{"formula": "(110) surface of molybdenum, initially bare, with 3.6 fluorine atoms added per square nanometer", "case": "recoil ejection of MoF from the surface, kick along the outward normal to the group MoF as a whole with ligands that it shared with its neighbours, which has 10 Mo-Mo and 2 F-Mo bonds to the surface and whose Mo lies 1.43 Å below the highest atom, 0.84 nm² cell at 0 K, one trajectory after a recoil of 9.093 eV", "xc": "r²SCAN molecular dynamics", "height gain of the MoF after 14.61 fs [Å]": 0.55, "height gain of the MoF after 29.61 fs [Å]": 1.06, "height gain of the MoF after 46.19 fs [Å]": 1.55, "height gain of the MoF after 64.3 fs [Å]": 2.03, "height gain of the MoF after 85.42 fs [Å]": 2.50, "height gain of the MoF after 114.84 fs [Å]": 3.04}